{"compound": "adsorbate-free β-Si3N4(10-10)", "system": "Si atom (in SiH3; bonded to 3 H, and to N of the surface) of reacted SiH4 (split into SiH3 (on N) and H (on Si)), coverage 0.76 per nm²", "method": "r2SCAN on r2SCAN+rVV10 geometries", "remark": "other products may be lower", "ground-state partial charge on Si from Bader analysis [e]": 2.73, "final-state Bader charge of Si, including the core-hole charge [e]": 2.06, "ΔN_Bader of the adsorbate (core-hole state minus ground state, overestimates charge transfer)": 0.36}
{"compound": "4H-SiC", "system": "fluorine–germanium defect pair (F_C–Ge_Si), 4H polytype, charge +3, on the C site with 4 Si at 1.88 to 1.90 Å and the Si site with 4 C at 1.89 to 1.90 Å", "method": "r2SCAN meta-GGA", "Bader charge of one Si atom 3.8 Å from the defect center [e]": 2.78, "average Bader charge of 2 Si atoms 3.9 Å from the defect center [e]": 2.77, "Bader charge of one C atom 3.9 Å from the defect center [e]": -2.77, "average Bader charge of 2 C atoms 4.0 Å from the defect center [e]": -2.76}
{"compound": "wurtzite GaN", "space_group": "P63mc", "system": "beryllium–silicon defect pair (Be_Ga–Si_Ga), charge 0, atom: Si with 4 N at 1.75 to 1.81 Å, part of the defect", "method": "r2SCAN meta-GGA", "ground-state q_Bader(Si) [e]": 3.03}
{"compound": "hydroxylated monoclinic HfO2(-111) surface (2.3 terminal OH/nm², 2.3 bridging OH/nm²)", "system": "Si atom (bonded to 2 C and Cl, and to O of the surface) of intact adsorbed SiMe2Cl2, coverage 0.76 per nm²", "method": "r2SCAN on r2SCAN+rVV10 geometries", "remark": "partly dissociated, with a bond stretched by over 18%; at best metastable, as a reacted form is lower", "ground-state partial charge on Si from Bader analysis [e]": 2.84, "final-state Bader charge of Si, including the core-hole charge [e]": 2.06, "ΔN_Bader of the adsorbate (core-hole state minus ground state, overestimates charge transfer)": 0.26}